Computed values

| Crystal | Symmetry | Case | Method | Result |
|---|---|---|---|---|
| alpha-cristobalite silica | - | electrons | r2SCAN + spin-orbit coupling | Seebeck coefficient at 600 K (doping 1e+18 per cm³) -503 μV/K; Seebeck coefficient at 600 K (doping 1e+19 per cm³) -307 μV/K; Seebeck coefficient at 600 K (doping 1e+20 per cm³) -131 μV/K |
| BaRh(PO₄)₂ | No. 12 | evaluated at temperature T = 600 K | r²SCAN | lattice thermal conductivity within one 100 nm grain (a) 1.2 W/(m K); lattice thermal conductivity within one 100 nm grain (b) 1.8 W/(m K); lattice thermal conductivity within one 100 nm grain (c) 0.74 W/(m K) |
| AgInGeTe4 | I-4 | - | r2SCAN+rVV10 | vibrational free energy (50 K) 19 meV/atom; vibrational free energy (100 K) 11 meV/atom; vibrational free energy (200 K) -19 meV/atom; vibrational free energy (298 K) -60 meV/atom; vibrational free energy (600 K) -231 meV/atom; vibrational free energy (1000 K) -518 meV/atom |
| MgNb₃Ru₄ | No. 139 | - | r²SCAN | plasma energy 3.4 eV; root mean square Fermi speed 0.41 ×10⁶ m/s; coupling weighted logarithmic mean phonon energy 16 meV; coupling weighted root mean square phonon energy 18 meV; lambda times mean square phonon energy 210 meV²; phonon energy below which half of lambda lies 16 meV |